DFT results

MACE-MPA-0 (machine-learned potential) predicts that Mn6PdRh5 (Cmmm) has a bulk modulus K of 183 GPa.
PET-OMat-S (machine-learned potential) gives Cu3Fe2Ni3 (Cmmm) a bulk modulus K of 160 GPa.
rVV10 gives Ta2CrS6 (C2/m) a bulk modulus K of 42 GPa.
MACE-MPA-0 (machine-learned potential) predicts that V4MoPt5 (P4/mmm) has a bulk modulus K of 249 GPa.
DFT-PBEsol gives Nb4RhTa3 (P4/mmm) a bulk modulus K of 206 GPa.
SevenNet-0 (machine-learned potential) predicts that Fe2MnNiPt2 (P4/mmm) (remark: not the ground state) has a bulk modulus K of 299 GPa.
DFT-HSE06 predicts that Al2Ga2Mn3O12Y (C2/m) (remark: not the ground state) has a bulk modulus K of 227 GPa.
PET-OMAD-S (machine-learned potential) gives YZrAs (I4/mmm) a bulk modulus K of 90 GPa.
MACE-MPA-0 (machine-learned potential) gives Hf2In3Zr (Cmmm) a bulk modulus K of 107 GPa.
SevenNet-l3i5 (machine-learned potential) gives GaGePt2Y (P4/nmm) (remark: doubtful: it relaxed to a cell whose proportions differ from the given one's by over 8%) a bulk modulus K of 123 GPa.
DFT-PBEsol gives Co4Ge3Mn4SnTi4 (P-43m) a bulk modulus K of 216 GPa.
MACE-MPA-0 (machine-learned potential) gives Sc4CuAg5 (Cmmm) a bulk modulus K of 83 GPa.
DFT-PBEsol predicts that MgRh2Ta (I4/mmm) has a bulk modulus K of 206 GPa.
PET-OMAD-S (machine-learned potential) predicts that Ru5Si4Ta (P4/mmm) has a bulk modulus K of 248 GPa.
PET-MAD-S 1.6 (machine-learned potential) gives Cu8LiZn5 (C2/m) a bulk modulus K of 111 GPa.
DFT-PBEsol gives InLa3Mg3Pd2 (P-62m) a bulk modulus K of 59 GPa.
PET-MAD-S 1.6 (machine-learned potential) predicts that CaSe8Y6 (Fm-3m) has a bulk modulus K of 64 GPa.
DFT-PBEsol predicts that Ge6TaZr2 (C222) has a bulk modulus K of 138 GPa.
DFT-PBEsol predicts that Na2Pb2S3 (C2/m) has a bulk modulus K of 25 GPa.
DFT-PBEsol predicts that C2CrSc2 (C2/m) has a bulk modulus K of 140 GPa.
DFT-PBEsol predicts that HfSc2Ru2Ga (I4/mmm) has a bulk modulus K of 141 GPa.
BLYP gives InO (I4/mmm) a bulk modulus K of 72 GPa.
PET-OMat-S (machine-learned potential) predicts that Cd4S4TeZn (I-4m2) has a bulk modulus K of 51 GPa.
PET-MAD-S 1.6 (machine-learned potential) predicts that GaLa2Si5 (Amm2) has a bulk modulus K of 68 GPa.
PET-OMat-S+D3(BJ) (machine-learned potential) gives Cs2MoOBr5 (I4mm) a bulk modulus K of 10 GPa.
r2SCAN+rVV10 predicts that Co2MnSe6 (C2/m) has a bulk modulus K of 52 GPa.
PET-MAD-S 1.6 (machine-learned potential) gives Al4GaPSb4 (Imm2) a bulk modulus K of 54 GPa.
PET-MAD-S 1.6 (machine-learned potential) predicts that LaZrTe3 (C2/m) has a bulk modulus K of 48 GPa.
DFT-r2SCAN predicts that Al2MoTa2W3 (Pm) has a bulk modulus K of 235 GPa.
MACE-MPA-0 (machine-learned potential) predicts that As2CuNb6 (P-62m) (remark: doubtful: the cell is unstable against strain in DFT) has a bulk modulus K of 175 GPa.
PET-MAD-S 1.6 (machine-learned potential) gives AlCl5Y4 (C2/m) a bulk modulus K of 27 GPa.
DFT-PBEsol predicts that Cu2LaNi (P-1) has a bulk modulus K of 98 GPa.